DFT results

Formula  Theory  Remark  log10 of the forward rate coefficient in s⁻¹ at 200 °C  log10 of the forward rate coefficient in s⁻¹ at 300 °C  log10 of the forward rate coefficient in s⁻¹ at 400 °C  lg(k_rev/s⁻¹) at 300 °C, site-normalised, unit coverages  log10 of the reactive uptake coefficient per gas-surface collision at T = 300 °C
the reaction AlH(N(CH3)2)2* → AlH(N(CH3)2)* + N(CH3)2* on Al-terminated θ-CuAl2(001)  harmonic transition-state theory on r²SCAN+rVV10//rev-vdW-DF2  the same calculation in rev-vdW-DF2 missed its lab check on barriers  7.0  8.2  9.0  8.9  0.0